{"formula": "ordered Sr0.75Ca0.25HfO3", "sg": "Pm, monoclinic", "case": "Ti on the Hf site (TiHf) (site 2 of 2), site fraction 1/8", "xc": "r2SCAN+rVV10", "remark": "doubtful: it includes the strain energy of another functional's geometry", "substitution energy E_sub [eV]": 1.22}
{"formula": "Nb4SiC2P", "sg": "P-6m2, hexagonal", "case": "Ge on the Si site (GeSi), site fraction 1/4", "xc": "r²SCAN", "substitution energy E_sub [eV]": 0.03}